r2SCAN+rVV10 run on ordered Mg0.2Cd0.8Te in I-4m2 finished: mean Bader basin volume (Mg) = 7.7 Å³, mean Bader basin volume (Cd) = 24.6 Å³, mean Bader basin volume (Te) = 47.6 Å³
r2SCAN run on Ta3InC2 in P63/mmc finished: mean Bader basin volume (Ta) = 13.4 Å³, mean Bader basin volume (In) = 21.3 Å³, mean Bader basin volume (C) = 11.2 Å³
r2SCAN run on LaAu2Ga3 in P6/mmm finished: mean Bader basin volume (La) = 22.5 Å³, mean Bader basin volume (Au) = 22.2 Å³, mean Bader basin volume (Ga) = 17.4 Å³
r2SCAN run on YbAu2Si2 in I4/mmm finished: mean Bader basin volume (Yb) = 16.1 Å³, mean Bader basin volume (Au) = 22.2 Å³, mean Bader basin volume (Si) = 15.9 Å³
r2SCAN+rVV10 run on MgSO4·11H2O in P-1 finished: mean Bader basin volume (Mg) = 4.6 Å³, mean Bader basin volume (H) = 1.8 Å³, mean Bader basin volume (S) = 3.6 Å³, mean Bader basin volume (O) = 18.9 Å³
r2SCAN+rVV10 run on SrAs2S4 in Cc finished: mean Bader basin volume (Sr) = 20.2 Å³, mean Bader basin volume (As) = 19.8 Å³, mean Bader basin volume (S) = 29.6 Å³
r2SCAN run on ScTiO in P4/nmm finished: mean Bader basin volume (Sc) = 10.4 Å³, mean Bader basin volume (Ti) = 17.4 Å³, mean Bader basin volume (O) = 12.2 Å³
r2SCAN run on Sc2NSe in R-3m finished: mean Bader basin volume (Sc) = 10.1 Å³, mean Bader basin volume (N) = 16.0 Å³, mean Bader basin volume (Se) = 25.4 Å³